DFT results

Compound & Space group & Case & Functional & Migration barrier for interstitial H along the easiest path, by HSE06 [eV] \\
\hline
calcite-type GaBO3 & R-3c & - & HSE06 (on a learned potential's structures, which DFT didn't relax again where its forces were small, with any size correction from that potential's own relaxations, and in HSE06's lattice) & 0.74 \\
wakefieldite (yttrium orthovanadate) & - & ion: H, by: interstitial, directions: 1 & a search for hops corrected in HSE06 (with a learned potential, which alone relaxed some or all structures) & 0.374 \\
Al$_2$WO$_6$ & P-31m & - & a search for hops corrected in HSE06 (with a learned potential, which alone relaxed some or all structures) & 1.454 \\
Sr2GaTaO6 & I4/m & - & a search for hops corrected in HSE06 (with a learned potential, which alone relaxed some or all structures) & 0.439 \\